Simulation summary

compound	symmetry	case	method	remark	result
α-AlF3(01-12) at its fivefold site	-	ligand transfer F* + Al(CH3)3 → CH3* + AlF(CH3)2, which hands CH3 to a top Al atom (originally bonded to 5 F; already with 2 CH3 in place of as many F), 1.92 nm² cell	r2SCAN+rVV10	the reference surface relaxed to a lower form; the saddle covers only part of the step	C-Al separation at the saddle point (bond formed in the reaction) 2.38 angstrom; Al-F separation at the saddle point (bond formed in the reaction) 1.86 angstrom; Al-C separation at the saddle point (bond broken in the reaction) 2.08 angstrom; F-Al separation at the saddle point (bond broken in the reaction) 1.76 angstrom; lower-bound estimate of the imaginary harmonic frequency at the transition state 175 1/cm
α-cristobalite SiO2(101) with 4.9 single silanols per nm²	-	band of the skeletal bend at C bonded to Mo and O (mixed with the skeletal bend at Mo bonded to five C and O; torsion of OH bonded to Si; the 4th highest in wavenumber of 4 such; one mode per cell) at the reacting site after the step Mo(CO)6 → Mo(CO)5* + CO, 1.6 nm² cell	r2SCAN+rVV10	the product may have lower forms; less sure, as it couples to atoms that were held	weight of the assigned motion in the band 56 %
Ta2AlC	P6_3/mmc, No. 194	Na interstitial	RPBE on r2SCAN geometries	not checked against measurements; it pushes an atom of Al off its site	Na defect formation energy (reference: elemental bulk Na) 4.80 eV
titanium aluminide (TiAl)	P4/mmm, No. 123	L1_0 structure, equibiaxial tension in the (100) plane, stress-free along the normal	DFT (PBEsol)	-	average in-plane true stress at 9.6% biaxial strain 9.02 GPa; average in-plane true stress at 10% biaxial strain 9.01 GPa; average in-plane true stress at 10.5% biaxial strain 8.85 GPa; average in-plane true stress at 11% biaxial strain 8.41 GPa; average in-plane true stress at 12% biaxial strain 6.17 GPa
bare Pt(111)	-	N atom (in NH2; bonded to 2 H, and to 2 Pt of the surface) of the adsorbed product of the step NH3 → NH2* + H* (NH3 dissociates at a bond to H), coverage 0.94 per nm²	RPBE ΔSCF on r2SCAN+rVV10 geometries	not checked against measurements; the program warned about the relaxation's electronic state; the product may have lower forms	XPS chemical shift of N 1s vs. N bonded to 3 H in NH3(g) (adsorbate-free surface work function added) -1.59 eV
adsorbate-free Ir(111)	-	band of the symmetric C-H stretch of CH2 bonded to two C (2 modes per cell) at the reacting site after the step Ru(EtCp)2 → C14H17Ru* + H* (Ru(EtCp)2 dissociates at a C-H bond of an ethyl's CH3), 1.0 nm² surface cell	rev-vdW-DF2	the product may have lower forms	average length of the stretching bonds 1.108 angstrom
the reaction Al(C2H5)3* → Al(C2H5)2* + C2H5* on Al/Rh-terminated RhAl(110) precovered with 5.9 Cl per nm²	-	1.01 nm² cell	optB88-vdW//rev-vdW-DF2	the same calculation in rev-vdW-DF2 missed its lab check on clean surfaces' barriers; the layer rearranges into a higher form than its reference, and a lower one may exist; it may split as it lands; the saddle has no imaginary mode on a rigid slab	forward barrier Ea,fwd, referenced to the adsorbed reactant 0.31 eV
atomic H on the Si-terminated C49-TiSi2(021) surface	-	axes a < c < b, 1.2 H atoms/nm², most stable site	RPBE on rescaled rev-vdW-DF2 geometries	the same calculation in rev-vdW-DF2 missed its lab check on pure metals; the real surface would probably be partly covered by its own adatoms	adsorption energy of H relative to ½ H2(g) (negative = exothermic) -0.23 eV